Computed values

At the DFT-HSE06 level, BaPb₃SnS₅ in R3m shows a calculated smallest direct band-gap energy E_g,dir of 1.11 eV.

At the r2SCAN+rVV10 level, rock-salt GaTe in Fm-3m shows a magnetic moment of 0.00 μ_B/atom.

According to DFT-r2SCAN, RePtB in P6̄m2 has a magnetic moment of 0.00 μ_B/atom.

According to DFT-PBEsol, Mg₂CoH₆ in Fm3̄m has a ΔE_f of -0.30 eV/atom.

At the r2SCAN+D4 level, Zr₂Se₃ in R3m shows a spectral width of the transparent region above the lowest plasmon frequency of 0.11 eV, a hyperbolic window width ΔE of 0.00 eV, a CIELAB chroma of 2, a color coordinate L* of 69, an a* (redness/greenness) of -2 and a b* of 0.00.

According to linear response in r2SCAN, KPb₄S₅ in I4/m has an EPC constant λ calculated with r2SCAN of 0.92.

According to DFT-PBEsol, TiP in P63/mmc has an intrinsic resistivity at 300 K of 28.4 μΩ cm.

According to DFT-r2SCAN, (H₃O)LiSO₄ in P1 has a static ε_r of 5.6.

According to DFT-r2SCAN, Ge₃Si₂O(PO₄)₆ in P3̄1c has a calculated band gap E_g of 5.36 eV.

According to DFT-r2SCAN, NaZnAs in P4/nmm has a magnetic moment of 0.00 μ_B/atom.

At the HSE06+D3 level, LuSI in Pmmn shows a ΔE_f of -1.97 eV/atom.

According to DFT-PBEsol, V3Te4 in C2/m has a maximum on-site magnetic moment of 1.65 Bohr magnetons, a μ_0M of 0.00 T, a magnitude of the spin polarisation P at the Fermi energy of 0.0 % and a FM stabilisation energy against the most favourable competing order of -53 meV per magnetic atom.

At the DFT-r2SCAN level, Cd₂BeO₃ in Cmc2₁ shows a m_e* of 0.27 m_e.

According to DFT-PBEsol, Sr3CdZn5O9 in Cc has a magnetic moment of 0.00 μ_B/atom.

At the rev-vdW-DF2 level, HCN in Imm2 shows a magnetic moment of 0.00 μ_B/atom.

At the a symmetry test for piezoelectricity level, orthorhombic NaOH shows an abs(d_33) of 0.0 pC/N, a maximum electromechanical coupling coefficient k_t² of 0.0 %, a d_33,max of 0.0 pC/N, a piezoelectric coefficient e_33 along the direction of its maximum of 0.00 C/m2, a maximum longitudinal piezoelectric voltage coefficient of 0 mV m/N and a d_h of 0.0 pC/N.

According to r2SCAN+rVV10, PbSnTe₂ in R3̄m has a ΔE_f of -0.38 eV/atom.

At the DFT-r2SCAN level, Ru3RhGe4 in R3 shows a transport spin polarisation P_t (negative for minority spin) of 99 %, a lowest intraband plasma frequency over all polarization directions of 1.68 eV, a largest principal plasma frequency of 1.81 eV, a product of bulk resistivity and electron mean free path of 39.0 10⁻¹⁶ Ω m², a product of bulk resistivity and mean free path along the most favourable axis of 37.2 10⁻¹⁶ Ω m² and a ρ_0λ along the worst transport axis of 43.3 10⁻¹⁶ Ω m².

At the DFT-HSE06 level, KLi₂Cu₃As₂ in R3̄m shows a calculated band gap E_g of 0.81 eV.

At the a calculation of effective masses (r2SCAN on HSE06's structure, without spin-orbit coupling) level, CaBePH in P3m1 shows an averaged hole mass from the r2SCAN meta-GGA of 0.47 m_e, an electron DOS mass of 1.51 m_e, an effective electron mass m_n* in the direction of lowest mass of 0.50 m_e, a heaviest principal electron mass of 0.70 m_e, an interband spacing to the next-higher band at the electron band edge of 2.31 eV and a valence-band DOS effective mass of 0.46 m_e.

At the DFT-HSE06 level, AuCN in P6mm shows a calculated smallest direct band-gap energy E_g,dir of 2.21 eV.

At the DFT-HSE06 level, Na₂TeO₄ in Pbam shows a calculated smallest direct band-gap energy E_g,dir of 3.47 eV.

At the r2SCAN+rVV10 level, InBF₄ in P4/nmm shows a ΔE_f of -2.72 eV/atom.

At the r2SCAN+D4 level, HgCdSbBr in Pmma shows a m_e* of 0.22 m_e.